Formula & Case & Theory & Result \\
\hline
neutral complex [Hf(C$_5$H$_9$NO$_2$)(OH)$_4$(H$_2$O)] in water & octahedral, singlet, ligand bound by 1 carboxyl O, protonated at amine N; ligand, in any protonation state: L-prolinate & B3LYP-D4/C-PCM with no outer waters & O–H bond length of the H with the most positive partial charge 0.970 Å; zero-point vibrational energy 577.7 kJ/mol; number of atoms directly bonded to the hafnium atom 6 \\
[Ge(C$_2$H$_3$NO$_2$)(OH)$_3$]⁻ anion in water & trigonal bipyramidal, singlet, ligand bound by 1 O on N and 1 carbonyl O; ligand, in any protonation state: acetohydroxamate & B3LYP-D4/C-PCM with no outer waters & O–H bond length of the H with the most positive partial charge 0.970 Å; zero-point vibrational energy 254.0 kJ/mol; number of atoms directly bonded to the germanium atom 5 \\
aqueous [Mn(C$_3$H$_4$N$_2$)$_2$(H$_2$O)$_5$]²⁺ ion & pentagonal bipyramidal, sextet, ligand bound by 2 ring N, protonated at ring N ×2; ligand, in any protonation state: pyrazole & B3LYP-D4/C-PCM with no outer waters & O–H bond length of the H with the most positive partial charge 0.970 Å; zero-point vibrational energy 698.6 kJ/mol; number of atoms directly bonded to the manganese atom 7 \\
neutral complex [WF(OH)$_3$(H$_2$O)$_2$] in water & distorted octahedral, spin triplet & B3LYP-D4/C-PCM with no outer waters & O–H bond length of the H with the most positive partial charge 0.973 Å; zero-point vibrational energy 240.2 kJ/mol; number of atoms directly bonded to the tungsten atom 6 \\
[Fe(C$_4$H$_5$NO$_4$)(H$_2$O)$_3$]⁺ dissolved in water & distorted octahedral, sextet, ligand bound by 1 amine N and 2 carboxyl O; ligand, in any protonation state: iminodiacetate & B3LYP-D4/C-PCM with no outer waters & O–H bond length of the H with the most positive partial charge 0.973 Å; zero-point vibrational energy 461.0 kJ/mol; number of atoms directly bonded to the iron atom 6 \\
aqueous [Ba(C6H4O2)(OH)(H2O)6]⁻ & distorted capped square antiprismatic, singlet, ligand bound by 2 phenolic O; ligand, in any protonation state: catecholate & B3LYP-D4/C-PCM with no outer waters & O–H bond length of the H with the most positive partial charge 0.970 Å; zero-point vibrational energy 620.3 kJ/mol; number of atoms directly bonded to the barium atom 9 \\
[WF$_2$(OH)$_3$(H$_2$O)]⁻ anion in water & octahedral structure, 2S + 1 = 3 & B3LYP-D4/C-PCM with no outer waters & O–H bond length of the H with the most positive partial charge 0.972 Å; zero-point vibrational energy 175.4 kJ/mol; number of atoms directly bonded to the tungsten atom 6 \\
neutral complex [Au(C$_2$H$_7$NO)(OH)] in water & linear, singlet, ligand bound by 1 amine N, protonated at alcohol O; ligand, in any protonation state: ethanolamine & B3LYP-D4/C-PCM with no outer waters & O–H bond length of the H with the most positive partial charge 0.969 Å; zero-point vibrational energy 297.1 kJ/mol; number of atoms directly bonded to the gold atom 2 \\
aqueous [GeF2(H2O)] & trigonal pyramidal, singlet & B3LYP-D4/C-PCM with no outer waters & O–H bond length of the H with the most positive partial charge 0.975 Å; zero-point vibrational energy 72.9 kJ/mol; number of atoms directly bonded to the germanium atom 3 \\
neutral complex [Ce(C$_2$H$_4$NO$_2$)$_3$(H$_2$O)$_3$] in water & tricapped trigonal prismatic, doublet, ligand bound by 3 amine N and 3 carboxyl O; ligand, in any protonation state: glycinate & B3LYP-D4/C-PCM with no outer waters & O–H bond length of the H with the most positive partial charge 0.970 Å; zero-point vibrational energy 730.9 kJ/mol; number of atoms directly bonded to the cerium atom 9 \\
[Ba(NO$_3$)(H$_2$O)$_8$]⁺ dissolved in water & capped square antiprismatic, singlet, ligand bound by 1 O; ligand, in any protonation state: nitrate & B3LYP-D4/C-PCM with no outer waters & O–H bond length of the H with the most positive partial charge 0.970 Å; zero-point vibrational energy 527.0 kJ/mol; number of atoms directly bonded to the barium atom 9 \\
neutral complex [Ge(C$_6$H$_5$O$_3$)(OH)$_3$(H$_2$O)] in water & distorted octahedral, singlet, ligand bound by 1 carbonyl O and 1 phenolic O; ligand, in any protonation state: maltolate & B3LYP-D4/C-PCM with no outer waters & O–H bond length of the H with the most positive partial charge 0.971 Å; zero-point vibrational energy 438.8 kJ/mol; number of atoms directly bonded to the germanium atom 6 \\